Computed values

r²SCAN predicts that GdOF (R-3m) has a bulk modulus B0 of 140 GPa.

r²SCAN gives tetragonal CuMnY2C (P4/mmm) a bulk modulus B0 of 92 GPa.

r²SCAN gives trigonal CoFe2Ti3 (P-3m1) a bulk modulus B0 of 143 GPa.

r²SCAN+U gives triclinic Ni9O10 (P-1) a bulk modulus B0 of 189 GPa.

r²SCAN predicts that monoclinic ZnFe2Zr8 (C2/m) has a bulk modulus B0 of 92 GPa.

r²SCAN gives orthorhombic In5Ca (Cmmm) a bulk modulus B0 of 42 GPa.

r²SCAN predicts that cubic BiBa2TeO6 (Fm-3m) has a bulk modulus B0 of 125 GPa.

r²SCAN predicts that tetragonal PbO2 (I4/m) has a bulk modulus B0 of 74 GPa. As measured, PbO2 (P42/mnm) has a bulk modulus of 170 GPa.